Simulation summary

When Sn$_2$PN$_3$ in P2$_1$ is calculated with SG4 (remark: doubtful: it includes the strain energy of another functional's geometry), the alloy formation enthalpy from the Pa$\bar{3}$ parent compounds SnN$_2$ and SnP$_2$ is 126.2 meV atom⁻¹.
We ran r²SCAN on Sn$_4$P$_7$N in R3 (remark: doubtful: the cell and its end members may not have kept one structure) and found that its alloy formation enthalpy from the Pa$\bar{3}$ parent compounds SnN$_2$ and SnP$_2$ is 58.94 meV atom⁻¹.